First-principles data

Task: estimate the r²SCAN result for NaIn(PO4)F (space group C2/c, no. 15).
Answer: number of 2p electrons per oxygen atom in filled states 5.0, VBM-referenced center of mass of the occupied O 2p partial DOS -2.33 eV, number of 2p electrons per fluorine atom in filled states 5.6 and VBM-referenced center of mass of the occupied F 2p partial DOS -3.79 eV

Task: estimate the r²SCAN+U result for CeMn2SnO6 (space group R3).
Answer: number of 5s electrons per tin atom in filled states 0.7, VBM-referenced center of mass of the occupied Sn 5s partial DOS -7.19 eV, number of 5p electrons per tin atom in filled states 0.9, VBM-referenced center of mass of the occupied Sn 5p partial DOS -4.85 eV, number of 2p electrons per oxygen atom in filled states 5.0 and VBM-referenced center of mass of the occupied O 2p partial DOS -3.27 eV

Task: estimate the r²SCAN result for langasite-type Ba3Zn3(TeO6)(PO4)2.
Answer: number of 5p electrons per barium atom in filled states 5.9, VBM-referenced center of mass of the occupied Ba 5p partial DOS -10.63 eV, number of 3d electrons per zinc atom in filled states 9.9, VBM-referenced center of mass of the occupied Zn 3d partial DOS -4.17 eV, number of 3p electrons per phosphorus atom in filled states 1.1 and VBM-referenced center of mass of the occupied P 3p partial DOS -5.43 eV

Q: What does r²SCAN give for V2GaAl2 (space group C2/c, no. 15)?
A: The number of 3p electrons per aluminum atom in filled states is 2.3 and the occupied Al 3p band centre relative to E_F is -3.90 eV.

Task: estimate the r²SCAN result for Pd9AuSn2 (space group P4/mmm, no. 123).
Answer: number of 4d electrons per palladium atom in filled states 9.4, occupied Pd 4d band centre relative to E_F -2.56 eV, number of 5d electrons per gold atom in filled states 9.7, occupied Au 5d band centre relative to E_F -4.10 eV, number of 5s electrons per tin atom in filled states 1.4 and occupied Sn 5s band centre relative to E_F -7.90 eV

Task: estimate the r²SCAN result for CuInSeS (space group I212121, no. 24).
Answer: number of 3d electrons per copper atom in filled states 9.8, VBM-referenced center of mass of the occupied Cu 3d partial DOS -1.77 eV, number of 5s electrons per indium atom in filled states 1.0, VBM-referenced center of mass of the occupied In 5s partial DOS -6.85 eV, number of 5p electrons per indium atom in filled states 1.5 and number of 4p electrons per selenium atom in filled states 4.7

Task: estimate the r²SCAN result for Ba3Sr2InAl5 (space group P-6m2).
Answer: number of 3p electrons per aluminum atom in filled states 2.6 and occupied Al 3p band centre relative to E_F -2.30 eV

Task: estimate the r²SCAN result for Zr3Cu4P2 (space group P-62m, no. 189).
Answer: number of 4d electrons per zirconium atom in filled states 3.3, occupied Zr 4d band centre relative to E_F -2.90 eV, number of 3d electrons per copper atom in filled states 9.7, occupied Cu 3d band centre relative to E_F -3.65 eV, number of 3p electrons per phosphorus atom in filled states 3.9 and occupied P 3p band centre relative to E_F -4.82 eV